Relaxed structures from a DFT study of these cases:
- C on Si's site with added H near the interface of nitrided SiO2 on 4H-SiC(11-20)
- C on Si's site near the interface of nitrided SiO2 on 4H-SiC(11-20)

They can include metastable forms and reference structures, such as a clean host or a free molecule. Learned potentials proposed many of the starting structures, and made any amorphous part.

A periodic cell (C69H5N12O60Si106, charge +1), relaxed in r2SCAN:
252
Lattice="10.6618 0 0 0 10.0772 0 0.2082 1.0451 27.3764" pbc="T T T"
Si 2.635 0.173 0.597
C 2.725 2.133 0.562
Si 0.95 2.883 0.634
Si 8.018 0.403 0.724
Si 9.951 5.388 0.679
Si 6.199 7.817 0.714
C 6.304 9.691 0.704
Si 6.269 2.855 0.782
Si 4.588 5.288 0.777
Si 0.934 7.844 0.772
N 7.854 2.153 0.912
N 0.876 4.645 0.856
N 6.212 4.608 0.902
N 4.625 7.04 0.912
N 10.009 7.137 0.905
N 1.005 9.607 0.855
C 0.042 2.13 2.135
C 8.935 4.669 2.127
C 3.619 9.661 2.13
Si 0.075 0.241 2.17
Si 5.376 0.265 2.199
C 5.348 2.148 2.248
Si 3.583 2.746 2.2
Si 8.913 2.779 2.175
C 3.583 4.644 2.222
Si 1.819 5.275 2.203
Si 7.165 5.286 2.2
C 1.874 7.156 2.225
C 7.204 7.173 2.162
Si 3.645 7.755 2.208
Si 8.979 7.801 2.183
C 8.962 9.702 2.159
Si 2.72 0.22 3.709
Si 8.07 0.249 3.732
C 2.695 2.12 3.73
Si 0.919 2.754 3.72
Si 9.822 5.284 3.726
Si 6.297 7.8 3.739
C 0.939 9.688 3.744
C 6.287 9.692 3.733
C 8.065 2.152 3.753
Si 6.272 2.768 3.763
C 0.935 4.646 3.752
C 6.285 4.662 3.766
Si 4.494 5.276 3.761
C 4.516 7.177 3.771
C 9.829 7.185 3.757
Si 0.956 7.795 3.755
Si 0.06 0.241 5.28
Si 5.395 0.239 5.271
C 0.051 2.134 5.279
C 5.382 2.135 5.295
Si 3.601 2.752 5.273
Si 8.94 2.762 5.287
C 3.604 4.642 5.295
C 8.939 4.652 5.279
Si 1.826 5.274 5.284
Si 7.164 5.284 5.294
C 1.84 7.171 5.295
C 7.173 7.178 5.295
Si 3.619 7.798 5.29
Si 8.948 7.801 5.29
C 3.614 9.687 5.268
C 8.945 9.689 5.281
C 2.717 2.134 6.825
C 8.049 2.137 6.832
Si 0.941 2.758 6.815
Si 6.272 2.763 6.823
C 0.941 4.646 6.829
C 6.275 4.652 6.838
Si 4.495 5.278 6.825
Si 9.83 5.28 6.816
C 4.501 7.174 6.836
C 9.833 7.174 6.834
Si 0.947 7.798 6.822
Si 6.278 7.8 6.83
C 0.947 9.686 6.831
C 6.278 9.687 6.818
Si 2.722 10.319 6.81
Si 8.056 10.32 6.814
Si 5.386 10.322 8.342
C 5.382 2.14 8.363
C 10.716 2.133 8.364
Si 3.605 2.76 8.362
Si 8.94 2.756 8.363
C 3.605 4.649 8.367
C 8.94 4.644 8.365
Si 1.828 5.278 8.358
Si 7.167 5.277 8.367
C 1.83 7.173 8.365
C 7.173 7.171 8.391
Si 3.608 7.802 8.36
Si 8.946 7.797 8.363
C 3.609 9.691 8.361
C 8.947 9.685 8.361
Si 10.722 10.317 8.367
C 2.715 2.138 9.919
C 8.046 2.131 9.91
Si 0.934 2.754 9.902
Si 6.27 2.755 9.893
C 0.94 4.644 9.905
C 6.275 4.655 9.916
Si 4.498 5.282 9.89
Si 9.822 5.269 9.9
C 4.509 7.178 9.898
C 9.817 7.165 9.918
Si 0.954 7.795 9.9
Si 6.272 7.808 9.912
C 0.949 9.684 9.927
C 6.281 9.685 9.874
Si 2.724 10.318 9.901
Si 8.059 10.316 9.888
C 5.39 2.115 11.43
C 10.706 2.131 11.448
C 3.634 4.663 11.441
Si 1.845 5.264 11.427
C 1.873 7.173 11.423
Si 3.666 7.809 11.438
Si 8.944 7.81 11.446
C 8.951 9.687 11.434
Si 5.401 10.28 11.401
Si 8.916 2.735 11.456
Si 3.601 2.758 11.458
C 8.915 4.645 11.453
Si 7.135 5.293 11.457
C 3.611 9.694 11.451
Si 10.726 10.309 11.472
C 7.087 7.241 11.575
C 6.287 7.821 12.842
C 6.301 9.484 12.915
C 2.677 2.141 13.044
C 8.006 2.079 13.034
Si 0.899 2.722 13.011
Si 6.254 2.723 12.971
C 0.944 4.624 12.982
C 6.266 4.617 13.011
Si 4.519 5.305 12.984
Si 9.855 5.269 12.95
C 4.764 7.239 12.983
C 9.896 7.161 12.969
Si 1.036 7.792 12.973
Si 8.061 10.246 12.982
Si 2.717 10.334 13.002
C 0.96 9.676 13.083
N 2.131 7.092 14.186
N 7.189 7.245 14.154
N 10.575 2.012 14.329
N 5.252 2.073 14.251
N 3.531 4.625 14.305
N 9.019 9.591 14.34
Si 5.366 10.372 14.347
Si 7.215 5.315 14.419
Si 1.913 5.372 14.402
Si 3.697 7.827 14.447
Si 8.965 7.864 14.389
Si 8.978 2.737 14.527
Si 3.672 2.854 14.465
C 8.975 4.665 14.526
C 3.66 9.675 14.473
Si 10.619 10.339 14.569
H 6.668 7.588 14.969
H 3.167 10.013 15.395
O 6.366 9.987 15.554
O 0.889 5.246 15.696
O 9.482 7.104 15.74
H 8.399 2.267 15.803
O 6.455 5.097 15.808
Si 9.939 5.507 15.91
O 4.324 7.344 15.872
O 3.168 2.531 15.992
O 0.446 9.887 16.078
O 4.156 4.702 17.116
Si 5.728 5.092 17.248
Si 6.4 10.019 17.153
Si 3.342 3.331 17.414
O 9.518 5.058 17.397
Si 4.636 7.627 17.443
O 5.129 9.153 17.637
O 7.771 9.338 17.59
O 6.41 1.449 17.667
Si 0.529 9.988 17.721
O 5.822 6.592 17.829
O 0.367 1.464 18.096
O 1.9 3.578 18.063
O 6.432 4.005 18.195
O 1.957 9.486 18.285
O 3.365 7.36 18.39
O 4.24 2.521 18.498
O 10.08 9.139 18.553
Si 5.853 2.57 18.671
Si 0.935 2.668 19.003
Si 9.855 5.027 18.987
Si 8.531 9.274 19.015
O 0.415 6.052 19.297
Si 2.73 8.516 19.336
O 10.309 3.543 19.425
O 7.881 8.015 19.784
O 8.596 5.49 19.898
O 8.281 10.586 19.934
O 3.965 9.257 20.056
O 6.342 2.318 20.166
O 1.797 2.157 20.261
O 1.771 7.906 20.484
Si 0.646 6.784 20.733
Si 8.417 6.861 20.772
Si 7.217 1.202 20.953
O 9.887 7.402 21.221
O 6.149 10.149 21.432
Si 4.566 9.768 21.466
Si 2.348 1.829 21.736
O 3.744 1.036 21.781
O 1.026 5.702 21.878
O 7.45 6.627 22.03
O 8.051 1.966 22.11
O 1.184 0.959 22.462
O 4.308 8.596 22.545
O 2.657 3.156 22.614
O 9.682 4.111 22.633
O 7.001 4.219 22.934
Si 8.325 3.278 23.036
Si 0.181 5.149 23.155
Si 6.834 5.794 23.296
O 5.299 6.307 23.558
Si 4.943 7.885 23.848
O 10.179 6.36 23.965
O 6.399 8.53 24.06
Si 1.026 10.838 24.063
Si 2.324 3.388 24.183
O 1.213 4.542 24.228
O 10.137 10.722 24.428
O 1.911 9.583 24.522
O 8.585 2.787 24.563
O 7.692 5.982 24.666
O 1.654 2.056 24.808
O 8.893 8.258 25.048
O 7.564 10.523 25.019
O 3.607 3.744 25.083
Si 9.101 6.657 25.112
O 4.012 8.223 25.141
Si 8.899 1.333 25.191
Si 7.438 8.933 25.201
Si 2.851 9.172 25.77
Si 4.047 3.994 26.615
O 9.541 6.123 26.578
O 6.915 8.396 26.629
O 3.393 10.491 26.615
O 9.176 1.321 26.779
O 5.598 3.475 26.831
H 0.411 3.616 26.779
O 4.114 5.622 26.845
O 1.889 8.368 26.798
H 5.973 11.081 27.189

A periodic cell (C69H5N12O60Si106, charge +3), relaxed in r2SCAN:
252
Lattice="10.6618 0 0 0 10.0772 0 0.2082 1.0451 27.3764" pbc="T T T"
C 2.707 2.152 0.548
Si 2.621 0.187 0.563
Si 0.927 2.896 0.607
Si 8.005 0.426 0.7
Si 9.923 5.415 0.651
Si 6.186 7.841 0.691
Si 0.92 7.863 0.749
C 6.286 9.716 0.693
Si 6.248 2.881 0.76
Si 4.563 5.318 0.751
N 7.829 2.177 0.913
N 6.184 4.631 0.906
N 0.846 4.659 0.86
N 4.611 7.064 0.908
N 9.994 7.159 0.902
N 0.993 9.624 0.852
C 0.022 2.15 2.129
C 8.919 4.693 2.125
C 3.598 9.684 2.124
Si 0.062 0.261 2.157
Si 5.362 0.288 2.186
C 5.33 2.171 2.245
Si 3.556 2.767 2.174
Si 8.889 2.805 2.162
C 3.565 4.664 2.217
Si 1.796 5.304 2.185
Si 7.144 5.319 2.185
C 1.854 7.178 2.221
C 7.185 7.2 2.159
Si 3.63 7.781 2.193
Si 8.966 7.828 2.171
C 8.944 9.727 2.155
Si 2.711 0.243 3.7
Si 8.06 0.274 3.726
C 2.683 2.141 3.723
Si 0.896 2.776 3.706
Si 4.471 5.304 3.748
Si 9.799 5.314 3.712
Si 6.287 7.826 3.731
C 0.922 9.71 3.742
C 6.269 9.716 3.727
C 8.049 2.176 3.754
Si 6.248 2.794 3.754
C 0.919 4.664 3.752
C 6.272 4.685 3.766
C 4.501 7.199 3.765
C 9.813 7.208 3.755
Si 0.947 7.82 3.751
Si 0.054 0.263 5.284
Si 5.386 0.265 5.272
C 0.042 2.155 5.279
C 5.371 2.159 5.296
Si 3.581 2.778 5.266
Si 8.922 2.789 5.285
C 3.597 4.664 5.293
C 8.933 4.675 5.281
Si 1.809 5.301 5.28
Si 7.148 5.314 5.29
C 1.827 7.193 5.293
C 7.161 7.202 5.29
Si 3.611 7.823 5.288
Si 8.942 7.828 5.294
C 3.601 9.71 5.264
C 8.931 9.713 5.282
Si 2.715 0.265 6.817
Si 8.052 0.267 6.828
C 2.712 2.156 6.824
C 8.045 2.16 6.839
Si 0.928 2.783 6.818
Si 6.262 2.791 6.826
C 0.936 4.667 6.831
C 6.273 4.677 6.842
Si 4.485 5.304 6.824
Si 9.818 5.306 6.823
C 4.493 7.197 6.83
C 9.822 7.196 6.837
Si 0.94 7.821 6.83
Si 6.272 7.826 6.833
C 0.937 9.708 6.832
C 6.269 9.711 6.816
C 5.383 2.167 8.367
C 10.716 2.153 8.369
Si 3.599 2.788 8.368
Si 8.937 2.782 8.376
C 3.607 4.673 8.365
C 8.943 4.667 8.374
Si 1.822 5.301 8.367
Si 7.165 5.302 8.382
C 1.82 7.194 8.364
C 7.168 7.194 8.386
Si 3.598 7.825 8.361
Si 8.945 7.82 8.384
C 3.604 9.714 8.359
C 8.941 9.705 8.368
Si 10.718 10.338 8.384
Si 5.382 10.352 8.35
C 2.72 2.163 9.919
C 8.052 2.151 9.922
Si 0.935 2.778 9.917
Si 6.279 2.789 9.905
C 0.945 4.665 9.909
C 6.285 4.687 9.93
Si 4.503 5.304 9.894
Si 9.82 5.29 9.927
C 4.502 7.202 9.886
C 9.8 7.185 9.937
Si 0.939 7.813 9.914
Si 6.256 7.842 9.893
C 0.943 9.703 9.928
C 6.279 9.713 9.873
Si 2.714 10.347 9.911
Si 8.062 10.338 9.916
C 5.406 2.152 11.437
C 3.658 4.687 11.441
Si 1.859 5.277 11.441
C 1.865 7.186 11.418
Si 3.63 7.841 11.408
C 3.608 9.721 11.444
Si 5.382 10.336 11.387
C 10.714 2.145 11.456
Si 8.92 2.748 11.489
Si 3.611 2.786 11.47
C 8.921 4.668 11.475
Si 7.133 5.317 11.509
Si 8.94 7.829 11.502
C 8.955 9.698 11.45
Si 10.73 10.322 11.5
C 7.041 7.291 11.601
C 6.099 7.969 12.604
C 4.769 7.297 12.936
C 6.272 9.473 12.889
C 2.697 2.159 13.039
Si 0.921 2.731 13.029
Si 6.286 2.752 13.006
C 0.974 4.633 12.982
Si 4.578 5.32 12.987
Si 9.876 5.272 12.991
C 9.897 7.161 12.992
Si 1.031 7.788 12.991
Si 8.082 10.218 13.034
Si 2.715 10.354 13.017
C 8.026 2.067 13.063
C 6.324 4.65 13.066
C 0.97 9.675 13.08
N 5.259 2.072 14.238
N 2.149 7.086 14.173
N 10.611 1.99 14.326
N 3.586 4.642 14.285
Si 1.972 5.361 14.409
Si 3.695 7.85 14.448
N 9.049 9.548 14.369
Si 5.355 10.383 14.359
Si 3.7 2.871 14.474
Si 9.048 7.789 14.542
C 3.653 9.691 14.484
Si 9.03 2.731 14.568
C 9.069 4.633 14.575
Si 7.308 5.304 14.57
N 7.468 7.055 14.586
Si 10.638 10.322 14.594
H 6.78 7.523 15.168
H 3.158 10.027 15.405
O 6.407 10.012 15.514
O 1.034 5.113 15.725
H 8.452 2.218 15.826
O 6.465 4.795 15.839
O 9.9 7.1 15.766
O 4.351 7.317 15.825
O 3.169 2.538 15.975
Si 10.1 5.466 15.955
O 0.493 9.872 16.078
O 4.159 4.673 17.145
Si 6.448 10.01 17.127
Si 5.748 5.003 17.271
Si 3.339 3.305 17.427
O 9.596 5.006 17.407
Si 4.695 7.584 17.404
O 5.188 9.111 17.578
O 7.827 9.337 17.553
O 6.426 1.434 17.656
O 5.894 6.543 17.725
Si 0.567 9.946 17.731
O 0.387 1.419 18.102
O 1.896 3.542 18.07
O 6.402 3.976 18.311
O 2.002 9.437 18.263
O 3.44 7.325 18.37
O 4.229 2.45 18.478
O 10.114 9.095 18.551
Si 5.836 2.511 18.699
Si 0.947 2.621 19.014
Si 9.895 4.98 19.008
Si 8.56 9.241 18.997
O 0.457 6.002 19.309
Si 2.785 8.474 19.317
O 10.326 3.492 19.456
O 7.901 7.972 19.743
O 8.626 5.455 19.897
O 8.29 10.538 19.933
O 4.015 9.228 20.039
O 6.299 2.213 20.191
O 1.828 2.101 20.253
O 1.819 7.87 20.463
Si 0.68 6.764 20.727
Si 8.443 6.837 20.751
Si 7.227 1.136 20.964
O 9.914 7.382 21.202
Si 4.588 9.725 21.465
O 6.179 10.076 21.477
Si 2.371 1.786 21.727
O 3.761 0.988 21.795
O 1.052 5.695 21.892
O 7.472 6.616 22.017
O 8.064 1.932 22.103
O 1.19 0.939 22.463
O 4.292 8.557 22.545
O 2.671 3.123 22.601
O 9.683 4.103 22.616
O 7.005 4.198 22.91
Si 8.33 3.259 23.004
Si 0.187 5.131 23.141
Si 6.842 5.773 23.265
O 5.31 6.284 23.555
Si 4.941 7.856 23.838
O 10.197 6.342 23.971
O 6.387 8.52 24.067
Si 1.032 10.821 24.055
Si 2.321 3.362 24.157
O 1.199 4.501 24.225
O 10.148 10.705 24.449
O 8.588 2.781 24.544
O 1.905 9.556 24.523
O 7.69 5.962 24.65
O 1.678 2.028 24.814
O 8.891 8.244 25.045
O 7.568 10.516 25.039
O 3.599 3.748 25.067
Si 9.093 6.643 25.08
Si 8.902 1.334 25.172
O 4.019 8.198 25.152
Si 7.439 8.925 25.185
Si 2.856 9.154 25.751
Si 4.028 4.014 26.581
O 9.513 6.124 26.574
O 6.923 8.4 26.634
O 3.389 10.48 26.617
O 9.172 1.354 26.776
O 5.578 3.497 26.826
H 0.379 3.635 26.76
O 4.085 5.64 26.84
O 1.894 8.366 26.807
H 5.964 11.099 27.168

A periodic cell (C69H5N12O60Si106, charge -2, net moment 1 μB), relaxed in r2SCAN:
252
Lattice="10.6618 0 0 0 10.0772 0 0.2082 1.0451 27.3764" pbc="T T T"
Si 2.621 0.181 0.618
C 2.713 2.138 0.573
Si 7.999 0.414 0.746
Si 0.94 2.895 0.665
Si 9.932 5.398 0.702
Si 6.175 7.831 0.732
C 6.286 9.705 0.705
Si 6.254 2.866 0.807
Si 4.571 5.297 0.795
Si 0.915 7.847 0.785
N 0.986 9.61 0.848
N 7.843 2.165 0.922
N 6.197 4.619 0.906
N 0.858 4.661 0.857
N 4.599 7.052 0.903
N 9.984 7.149 0.898
C 0.027 2.139 2.145
C 8.914 4.683 2.131
C 3.602 9.673 2.131
Si 0.062 0.253 2.184
Si 5.358 0.277 2.212
Si 3.565 2.76 2.222
Si 8.903 2.792 2.203
C 3.565 4.654 2.227
Si 1.802 5.283 2.222
Si 7.145 5.3 2.216
C 1.853 7.163 2.223
C 7.183 7.184 2.159
Si 3.624 7.77 2.224
Si 8.958 7.812 2.192
C 8.946 9.711 2.159
C 5.333 2.16 2.261
Si 2.701 0.229 3.721
Si 8.057 0.265 3.749
C 2.68 2.131 3.743
Si 0.9 2.771 3.739
Si 9.806 5.292 3.744
Si 6.275 7.815 3.745
C 0.92 9.703 3.744
C 6.27 9.706 3.734
C 8.05 2.165 3.763
Si 6.261 2.784 3.785
C 0.918 4.66 3.758
C 6.27 4.677 3.772
Si 4.475 5.293 3.774
C 4.496 7.189 3.767
C 9.808 7.197 3.755
Si 0.94 7.813 3.767
Si 0.043 0.256 5.291
Si 5.379 0.259 5.284
C 10.699 2.149 5.291
C 5.369 2.153 5.301
Si 3.589 2.769 5.294
Si 8.926 2.782 5.304
C 3.591 4.657 5.298
C 8.922 4.668 5.288
Si 1.812 5.294 5.293
Si 7.149 5.301 5.31
C 1.818 7.188 5.293
C 7.152 7.196 5.283
Si 3.596 7.816 5.291
Si 8.928 7.818 5.301
C 3.599 9.704 5.269
C 8.929 9.705 5.285
Si 2.708 0.26 6.823
C 2.702 2.151 6.829
C 8.037 2.155 6.844
Si 0.929 2.776 6.833
Si 6.258 2.787 6.839
C 0.929 4.663 6.831
C 6.263 4.673 6.845
Si 4.483 5.294 6.837
Si 9.815 5.302 6.833
C 4.478 7.193 6.823
C 9.811 7.193 6.835
Si 0.924 7.815 6.829
Si 6.26 7.819 6.836
C 0.932 9.704 6.832
C 6.262 9.708 6.814
Si 8.039 10.335 6.831
C 5.371 2.165 8.367
C 10.703 2.151 8.37
Si 3.594 2.783 8.37
Si 8.928 2.779 8.386
C 3.594 4.665 8.368
C 8.93 4.666 8.373
Si 1.818 5.296 8.369
Si 7.154 5.319 8.383
C 1.807 7.192 8.357
C 7.14 7.204 8.371
Si 3.591 7.818 8.364
Si 8.909 7.814 8.376
C 3.595 9.71 8.36
C 8.934 9.705 8.368
Si 5.377 10.345 8.35
Si 10.707 10.335 8.379
C 2.704 2.161 9.918
C 8.039 2.154 9.925
Si 0.925 2.776 9.912
Si 6.262 2.792 9.909
C 0.933 4.662 9.909
C 6.278 4.688 9.929
Si 4.496 5.308 9.895
Si 9.811 5.289 9.92
C 4.485 7.187 9.872
C 9.784 7.184 9.925
Si 0.926 7.809 9.907
C 0.931 9.701 9.924
C 6.278 9.727 9.858
Si 2.706 10.339 9.908
Si 8.046 10.336 9.908
Si 6.236 7.852 9.955
C 5.381 2.162 11.423
C 3.64 4.686 11.447
Si 1.852 5.297 11.425
C 1.859 7.196 11.396
Si 3.693 7.851 11.427
C 3.589 9.736 11.443
Si 5.393 10.294 11.396
C 10.702 2.139 11.455
Si 3.607 2.789 11.454
Si 8.909 2.752 11.477
C 8.915 4.66 11.472
Si 7.134 5.35 11.496
C 7.069 7.273 11.534
Si 8.908 7.811 11.486
C 8.94 9.695 11.455
Si 10.713 10.312 11.481
C 5.924 8.077 12.326
C 4.682 7.265 12.935
C 6.267 9.569 12.883
C 2.678 2.154 13.039
Si 0.906 2.727 13.011
Si 6.259 2.764 12.974
C 0.958 4.629 12.978
Si 4.553 5.346 12.986
Si 9.867 5.282 12.968
C 9.911 7.166 12.985
Si 1.031 7.782 12.954
Si 8.043 10.224 13.018
Si 2.711 10.347 12.991
C 8.011 2.083 13.06
C 6.305 4.665 13.063
C 0.964 9.672 13.082
N 5.246 2.094 14.244
N 2.113 7.082 14.187
H 6.713 7.548 14.196
N 10.597 1.986 14.331
N 3.562 4.631 14.304
Si 5.362 10.394 14.311
Si 3.683 2.869 14.441
Si 1.952 5.358 14.386
Si 3.683 7.826 14.409
N 9.032 9.546 14.378
Si 9.011 2.726 14.541
Si 7.299 5.31 14.54
Si 9.032 7.782 14.509
C 3.659 9.682 14.464
C 9.059 4.626 14.573
N 7.479 7.03 14.617
Si 10.615 10.313 14.552
H 3.169 10.019 15.386
O 6.349 10.064 15.555
O 1.023 5.104 15.733
H 8.448 2.237 15.821
O 6.489 4.755 15.847
O 9.859 7.084 15.771
Si 10.085 5.458 15.912
O 4.257 7.341 15.873
O 3.163 2.527 15.978
O 0.466 9.895 16.089
Si 6.431 10.005 17.129
O 4.163 4.673 17.164
Si 5.758 5.002 17.24
Si 3.344 3.302 17.395
O 9.619 5.008 17.41
Si 4.695 7.58 17.397
O 7.826 9.354 17.569
O 6.44 1.406 17.746
O 5.882 6.53 17.739
O 5.206 9.094 17.655
Si 0.557 9.951 17.709
O 1.916 3.55 18.091
O 0.406 1.414 18.161
O 6.39 3.985 18.326
O 1.984 9.42 18.267
O 3.479 7.328 18.445
O 4.22 2.453 18.483
O 10.114 9.121 18.584
Si 5.824 2.525 18.706
Si 0.972 2.635 19.029
Si 9.919 4.995 18.987
Si 8.554 9.265 18.995
O 0.476 6.019 19.323
Si 2.787 8.49 19.323
O 10.357 3.517 19.482
O 7.909 7.999 19.769
O 8.657 5.474 19.9
O 8.28 10.555 19.954
O 3.968 9.306 20.067
O 6.277 2.255 20.221
O 1.848 2.138 20.293
O 1.829 7.886 20.49
Si 0.689 6.779 20.738
Si 8.457 6.851 20.751
Si 7.213 1.168 20.965
O 9.924 7.399 21.214
Si 4.575 9.756 21.488
O 6.166 10.109 21.489
Si 2.37 1.817 21.771
O 3.763 1.017 21.867
O 1.051 5.714 21.911
O 7.484 6.621 22.015
O 8.062 1.96 22.103
O 1.184 0.965 22.485
O 4.302 8.559 22.538
O 2.667 3.151 22.646
O 9.692 4.114 22.639
O 7.012 4.218 22.914
Si 8.333 3.273 23.024
Si 0.186 5.155 23.169
Si 6.852 5.795 23.278
O 5.313 6.298 23.542
Si 4.935 7.87 23.854
O 10.18 6.365 23.976
O 6.385 8.523 24.067
Si 1.024 10.837 24.085
Si 2.325 3.387 24.215
O 1.209 4.538 24.245
O 10.132 10.725 24.442
O 1.909 9.579 24.527
O 8.582 2.786 24.553
O 7.699 5.976 24.653
O 1.647 2.056 24.829
O 8.875 8.258 25.041
O 7.558 10.523 24.99
O 3.605 3.749 25.105
Si 9.097 6.66 25.125
O 3.992 8.21 25.135
Si 8.886 1.336 25.199
Si 7.422 8.938 25.211
Si 2.84 9.166 25.791
Si 4.037 4.002 26.649
O 9.528 6.128 26.583
O 6.895 8.416 26.632
O 3.377 10.49 26.616
O 9.145 1.33 26.78
O 5.593 3.486 26.84
H 0.413 3.628 26.799
O 4.105 5.634 26.846
O 1.863 8.365 26.795
H 5.955 11.1 27.193
